crystal & symmetry & system & theory & remark & result \\
\hline
NaCd2InS4 & I-42m & (100) surface, 9.0 Å film & DFT (LDA) & - & CBM depth below vacuum 4.46 eV \\
Sc2Rh6B & Fm-3m & - & DFT-r2SCAN & - & electronic density of states near the Fermi level (within about 0.4 eV) 0.692 states/eV per atom \\
cubic ZrNbW₄ & F-43m, No. 216 & substitutional hafnium on the zirconium site (Hf_Zr), 1 out of 4 & SCAN & - & electronic density of states near the Fermi level (within about 0.4 eV) 0.552 states/eV per atom \\
cubic TaCoGe & F-43m, No. 216 & substitutional iridium on the cobalt site (Ir_Co), 1 out of 8 & DFT-HSE06 & - & computed widest DOS gap near the Fermi level E_F 1.468 eV; computed occupied-unoccupied gap 1.468 eV \\
cubic BaZrO₃ & - & substitutional magnesium on the barium site (Mg_Ba), 1 out of 8 & DFT-r2SCAN & - & ΔE_sub 2.79 eV \\
hexagonal ScHfPd₄Ga₂ & P-6m2, No. 187 & neutral interstitial oxygen atom (Oᵢ), supercell of 32 atoms & DFT (LDA) & - & electronic density of states near the Fermi level (within about 0.4 eV) 0.513 states/eV per atom \\
Sr4O3F2 & C2/m & (110) surface, 10.2 Å film & PBEsol+D3 & - & CBM depth below vacuum 0.71 eV \\
orthorhombic KLi₂Sb & Pmmn, No. 59 & - & PET-OMat-S (machine-learned potential) & - & bulk modulus B 17 GPa \\
LiLa2FeO6 & R-3 & In substituting for Fe, 1 in 4 & DFT-HSE06 & not the ground state & computed widest DOS gap near the Fermi level E_F 1.402 eV; computed occupied-unoccupied gap 0.707 eV; total spin magnetic moment of the cell 7 Bohr magnetons; largest local magnetic moment (spin contribution) 2.738 Bohr magnetons \\
monoclinic Cd₂Zn₄STeSe₄ & Cm, No. 8 & - & PET-OMat-S (machine-learned potential) & - & bulk modulus B 50 GPa \\
CdC4N2H4Cl2 & C2/m & (100) surface, 5.8 Å film & MS-B86bl & - & CBM depth below vacuum 3.79 eV \\
tetragonal CuHg₂BS₄ & I-4, No. 82 & substitutional silver on the mercury site (Ag_Hg) (site 1 of 2), 1 out of 8 & DFT-r2SCAN & - & ΔE_sub 0.26 eV \\